Simulation summary

6H-SiC (P63mc), +1% uniaxial strain along [11-20], other dimensions held by MEAM (force field) => E_strained − E_unstrained 1.386 meV per atom, uniaxial stress (tension positive) 4.252 GPa